First-principles data

PBEsol predicts that a (11-20)-oriented Mg2CoSn surface (#194) (8.8 Å thick layer) has a surface energy of 1.2 J/m^2.